Computed values

coincidence interface of Ir(111) with N-terminated TiN(111), matched at 16:13 surface cells, rotated by 13.9°, TiN strained by 0.8% and 0.8% by r²SCAN (remark: an idealized interface) → closest Ir-N contact distance between the two sides of the interface 1.98 Å, closest Ir-Ti contact distance between the two sides of the interface 2.95 Å